Calculations on thermal ALD of Ru on Ru(0001) from Ru(PhEt)(chd), then N2O (doses: 10 Pa for 2 s then 100 Pa for 10 s, with 5 s purges, PhEt: ethylbenzene, chd: 1,3-cyclohexadiene) with a mean-field microkinetic model on rev-vdW-DF2 (worse than guessing on published processes) (remark: this model missed its lab check; the model has no sink for the precursor's carbon, so any that stays limits growth; no sign that the precursor is stable; rests on which adsorbates are assumed to crowd each other; the precursor may go on decomposing, so the real window may end far lower; the film may be impure) yield a T_max of the ALD window (temperature scan from 50 to 400 °C) of 400 °C.